Calculated properties

Task: estimate the r2SCAN meta-GGA result for the (10-10) surface plane of CaCu$_{3}$Al$_{2}$ (P6/mmm, hexagonal).
Answer: surface energy per unit area 1.3 J m⁻²

Q: What does r2SCAN meta-GGA give for SiS$_{4}$O$_{14}$ (P2$_{1}$/c, monoclinic)?
A: The calculated density is 2.01 g/cm^3, the signed distance to the hull of all other phases (positive above) is 37 meV per atom and the cohesive energy (E$_{coh}$) is 4.36 eV atom⁻¹.

Task: estimate the r2SCAN meta-GGA result for MoMn2B4 (Immm).
Answer: maximum local magnetic moment 2.21 μ_B, saturation magnetic polarisation J$_{s}$ 0.83 T, spin polarization ratio at the Fermi energy (absolute value) 23 % and min(E$_{non}$-FM) − E$_{FM}$ 13 meV per magnetic atom

Q: What does r2SCAN meta-GGA give for Ac$_{3}$N$_{2}$ (R-3m, rhombohedral)?
A: The calculated band-gap energy is 0.0 eV.

Q: What does r2SCAN meta-GGA give for ordered Hf$_{0.5}$Zr$_{0.5}$ (P-6m2, hexagonal)?
A: The calculated band-gap energy is 0.0 eV.

Task: estimate the derived from r2SCAN, and from the RPA on the lowest face (on RPBE's orbitals, with r2SCAN's relaxation) result for cubic perovskite BaSnO$_{3}$.
Answer: RPA Griffith toughness 0.826 MPa √m

Q: What does r2SCAN+rVV10 give for the (10-12) surface of ZrTiB4 (P6/mmm)?
A: The work function is 4.3 eV.

Q: What does r2SCAN meta-GGA give for the point defect $\mathrm{H_{i}}$ in Sc$_{3}$Ni$_{2}$In$_{4}$ (P-6, hexagonal)?
A: The binding energy of a single interstitial H atom is 0.73 eV, the V(host + one H atom) − V(host) is 1.9 Å3 and the M$_{tot}$(host cell + one H atom) − M$_{tot}$(host cell) is 0.00 μ_B.

Task: estimate the r2SCAN meta-GGA result for Sn$_{7}$TaW$_{8}$O$_{32}$ (P1, triclinic).
Answer: calculated density 7.71 g/cm^3, signed distance to the hull of all other phases (positive above) 65 meV per atom, cohesive energy (E$_{coh}$) 5.91 eV atom⁻¹ and DOS at the Fermi level 0.12 per eV per atom

Q: What does r2SCAN meta-GGA give for wolframite InNbO$_{4}$?
A: The calculated density is 6.22 g/cm^3, the signed distance to the hull of all other phases (positive above) is -54 meV per atom and the cohesive energy (E$_{coh}$) is 5.85 eV atom⁻¹.

Q: What does r2SCAN meta-GGA give for Li$_{3}$Cd$_{3}$Sn (R-3m, rhombohedral)?
A: The mean atomic volume is 19 A^3/atom.

Q: What does r2SCAN meta-GGA give for the (0 1 0) surface plane of Zr$_{3}$GeO (Cmcm, orthorhombic)?
A: The surface energy per unit area is 1.6 J m⁻².

Q: What does r2SCAN meta-GGA give for the point defect $\mathrm{H_{i}}$ in 6-MnP$_{4}$?
A: The binding energy of a single interstitial H atom is -0.71 eV, the V(host + one H atom) − V(host) is 6.0 Å3 and the M$_{tot}$(host cell + one H atom) − M$_{tot}$(host cell) is 1 μ_B.

Task: estimate the HSE06 hybrid DFT result for thortveitite-type Cd$_{2}$As$_{2}$O$_{7}$.
Answer: calculated band-gap energy 3.7 eV

Task: estimate the r2SCAN meta-GGA result for the (0 1 0) surface plane of Cu$_{2}$ZnGeSeS$_{3}$ (Cm, monoclinic).
Answer: surface energy per unit area 0.6 J m⁻²

Q: What does HSE06 hybrid DFT give for BiAuW$_{2}$O$_{8}$ (C2/m, monoclinic)?
A: The calculated lowest direct bandgap is 3.53 eV.